OsSbTe(110) slab (#14), t_film = 8.9 Å / optB88-vdW (remark: doubtful: it includes the strain energy of another functional's geometry) / γ_surf 1.47 J m⁻²
MoCoP2(11-20) slab (#194), t_film = 8.2 Å / HSE12 (remark: doubtful: it includes the strain energy of another functional's geometry) / γ_surf 2.76 J m⁻²
CoPdNi3 (Cm), (010) surface, 5.1 Å film / HSE06 (remark: doubtful: it includes the strain energy of another functional's geometry) / γ_surf 1.64 J m⁻²
Cu3Au-type Ir3V(311) slab, t_film = 6.9 Å / MACE-MPA-0 (machine-learned potential) / γ_surf 2.99 J m⁻²
LiRbBr2(100) slab (#71), t_film = 10.7 Å / r²SCAN / γ_surf 0.26 J m⁻²
Zr2MoAu (P4/mmm), (110) surface, 7.2 Å film / PBEsol / γ_surf 1.94 J m⁻²
HfMgAs2(10-10) slab (#166), t_film = 5.5 Å / HSE06 (remark: doubtful: it includes the strain energy of another functional's geometry) / γ_surf 1.09 J m⁻²
MgZrAg (P4/nmm), (101) surface, 12.6 Å film / optB88-vdW (remark: doubtful: it includes the strain energy of another functional's geometry) / γ_surf 1.51 J m⁻²